Computed values

| formula | symmetry | case | theory | remark | result |
|---|---|---|---|---|---|
| CeO4Sn | I4_1/amd | - | GGA-PBE | doubtful | directional harmonic mean hole mass ⟨1/mh*⟩⁻¹ 0.946 mₑ |
| LaO6Sc2Y | I-42m | - | GGA-PBEsol | doubtful | directional harmonic mean hole mass ⟨1/mh*⟩⁻¹ 0.996 mₑ |
| GaIn2O6Sc | R3 | - | GGA-PBEsol | - | directional harmonic mean hole mass ⟨1/mh*⟩⁻¹ 2.086 mₑ; mixing enthalpy with respect to R3 ScIn3O6 and R3 ScGa3O6 11.55 meV/atom |
| W2SeTe3 | C2/m | sheet, 2 layers | GLLB-SC | - | directional harmonic mean hole mass ⟨1/mh*⟩⁻¹ 0.418 mₑ |